Computed values

| formula | symmetry | case | method | remark | result | experimental value |
|---|---|---|---|---|---|---|
| In3AuSn | Cm, #8 | in the In3CuSn lattice | DFT-PBE | doubtful: the k-mesh, or the interpolation on it, may be too coarse | density of states within about 0.2 eV of the Fermi energy 0.355 states/eV per atom | - |
| ZrPtNi2Si4 | Pm | - | DFT-PBEsol | - | density of states within about 0.2 eV of the Fermi energy 0.382 states/eV per atom | - |
| D03 Fe3Ga | Fm-3m, #225 | at a pressure of 5 GPa | DFT-PBEsol | - | density of states within about 0.2 eV of the Fermi energy 0.814 states/eV per atom; average vF 2.558 10⁵ m/s; near-EF spin polarization -33.43 %; maximum site-projected spin moment 2.355 Bohr magnetons | Fe3Ga (Fm-3m) at ambient pressure: ordered moment = 1.5 μB (for Fe, 298 K, site A) |
| ordered SnS0.5Se0.5 | P3m1, #156 | - | DFT-PBEsol | - | density of states within about 0.2 eV of the Fermi energy 0.127 states/eV per atom | - |
| TaNbSiGe | Pmm2, #25 | at a pressure of 6 GPa | DFT-PBEsol | - | density of states within about 0.2 eV of the Fermi energy 0.361 states/eV per atom | - |
| NbW2S5Se | - | atomically thin sheet, uniaxially strained by +3% along a shortest lattice vector, transverse dimensions unchanged | DFT-PBEsol | - | density of states within about 0.2 eV of the Fermi energy 0.318 states/eV per atom | - |
| Ti3SnS8 | - | atomically thin sheet | DFT-PBEsol | doubtful | density of states within about 0.2 eV of the Fermi energy 0.081 states/eV per atom | - |
| rock-salt LuS | - | - | DFT-PBE | - | density of states within about 0.2 eV of the Fermi energy 0.427 states/eV per atom; average vF 9.104 10⁵ m/s; G_Hill 42.81 GPa; E_Hill 112.8 GPa; elastic constant C11 258.3 GPa; elastic constant C12 24.78 GPa | - |
| RuNi | Pm-3m, #221 | - | WC | - | density of states within about 0.2 eV of the Fermi energy 1.216 states/eV per atom; average vF 3.969 10⁵ m/s | - |
| PdMoTe4 | P-3m1, #164 | - | DFT-r2SCAN | - | density of states within about 0.2 eV of the Fermi energy 0.575 states/eV per atom | - |
| NiVN2Br2 | P-6m2, #187 | in the FeVN2Br2 lattice | DFT-PBEsol | - | density of states within about 0.2 eV of the Fermi energy 0.868 states/eV per atom; near-EF spin polarization -22.07 %; maximum site-projected spin moment 1.215 Bohr magnetons | - |
| B2 YMg | - | - | DFT-PBEsol | - | density of states within about 0.2 eV of the Fermi energy 1.260 states/eV per atom; average vF 3.026 10⁵ m/s; G_Hill 21.20 GPa; E_Hill 54.71 GPa; elastic constant C11 53.95 GPa; elastic constant C12 38.34 GPa | shear modulus = 26.8 GPa (Voigt average from measured stiffnesses), C11 = 53.3 GPa, C12 = 36.4 GPa |
| SnSi3C2Ge2 | Cm | -0.5% biaxial strain in the (001) plane | DFT (LDA) | - | density of states within about 0.2 eV of the Fermi energy 0.076 states/eV per atom | - |
| WTaIrPt | Pmm2, #25 | - | DFT (LDA) | - | density of states within about 0.2 eV of the Fermi energy 0.675 states/eV per atom; average vF 4.194 10⁵ m/s | - |
| ε-Fe | - | (0001) plane strained biaxially by +0.5% | optB88-vdW | - | density of states within about 0.2 eV of the Fermi energy 1.248 states/eV per atom; average vF 3.644 10⁵ m/s; strain energy Es 1.232 meV per atom; mean in-plane stress σ∥ (positive = tensile) 2.883 GPa | - |
| Cr3GaB4 | Pmmm, #47 | (001) plane strained biaxially by +3.6% | DFT-PBEsol | - | density of states within about 0.2 eV of the Fermi energy 0.602 states/eV per atom; strain energy Es 33.84 meV per atom; mean in-plane stress σ∥ (positive = tensile) 16.99 GPa | - |